Calculated properties

r2SCAN+rVV10 run on a-SiO2 (4.1 OH/nm²), Mo(CO)6 adsorbed on a full inhibitor layer of butylphosphonic acid (bound by BuPO3H2 + OH* → PC4H10O3* + H2O; 3.4 per nm²), less one molecule per cell,, surface cell area 1.45 nm² (remark: one patch of a glass that a learned potential made; the slab has a lower form) finished: d_min(C_molecule–O_inhibitor) = 2.92 angstrom, Δz of the precursor's Mo from the undisturbed layer's top heavy atom, positive above it = -1.7 angstrom, total Bader charge of the adsorbed molecule = -0.02 e
HSE06-D3(BJ)//r2SCAN+rVV10 run on clean Si(100)-p(2×2) with buckled dimers, AsH3 adsorbed, surface cell area 1.18 nm² (remark: not checked against measurements) finished: E_ads of the molecule (negative = bound) = -1.19 eV
rev-vdW-DF2//r2SCAN+rVV10 run on atomic Cl adsorbed on Si0.5Ge0.5(100), with OH on each dimer's Si and H on its Ge, on alternate sides of the row, adsorbate loading of 0.82 per nm² (remark: not checked against measurements; one random arrangement of the alloy; a bond of the surface opens) finished: adsorption energy (negative if bound) = -2.28 eV, binding energy relative to ½ Cl2 (negative = more stable than ½ Cl2) = -0.87 eV
r2SCAN run on melt-quenched amorphous InGaZnO4 (quench rate 3 K/ps), O atom (bonded to 2 In and 2 Ga; 2.98 Å from the defect) at an O vacancy (charge 0; the missing O was bonded to 1 In, 1 Ga and 2 Zn; nearest metals Zn at 1.4 Å, Zn at 1.7 Å, In at 2.3 Å, Ga at 2.7 Å and Ga at 3.1 Å) (remark: such values missed their lab check; a learned potential made the glass; includes a lasting rearrangement of the glass) finished: C_Q(¹⁷O) = -4.26 MHz, asymmetry parameter of the nuclear quadrupole interaction = 0.89